Formula, Symmetry, Case, Functional, Remark, Result
diffusion of the pair of substitutional C and a vacancy on Si sites along the coincidence interface of tetragonal MoSi2(110) with Ta-terminated WC-type TaN(0001), -, "coincidence-site match of 4:9 surface cells, θ = 0.1°, TaN strain 2.8%, 2.5%", RPBE, the same calculation in r2SCAN missed its lab check; an idealized interface, "migration barrier along [-111] 2.37 eV; E_m (in-plane, ⊥ [-111]) 2.37 eV; minimum migration barrier over directions, relative to the bulk value 1.01 eV"
Ti2AlC, P63/mmc, Ga migration by the interstitial mechanism, RPBE on r2SCAN geometries, not checked against measurements, "migration barrier within the (001) plane 0.09 eV; upper limit on the migration energy for diffusion in all three dimensions 6.96 eV; transition-state solution energy of Ga, highest saddle, vs. elemental bulk Ga 0.53 eV"
diffusion of the interstitial H along the coincidence interface of Al-terminated θ-CuAl2(001) with Ta-terminated WC-type TaN(0001), -, "coincidence-site match of 3:15 surface cells, θ = 15°, TaN strain 0.1%, -3.7%", RPBE, the same calculation in r2SCAN missed its lab check; an idealized interface, "migration barrier along [010] 0.61 eV; migration barrier along [-100] 0.61 eV; minimum migration barrier over directions, relative to the bulk value 0.49 eV; migration barrier in the easiest direction minus the bulk's, plus the segregation energy 0.20 eV"
Ta4N5, I4/m, La hopping between interstitial positions, PBEsol on r2SCAN geometries, not checked against measurements; a lower path may be missing, "migration energy along [001] 5.37 eV; upper limit on the migration energy for diffusion in all three dimensions 5.37 eV; transition-state solution energy of La, highest saddle, vs. elemental bulk La 7.89 eV"